crystal, space group, method, calculated direct band gap [eV]
PbHF, F-43m, DFT-r2SCAN, 3.259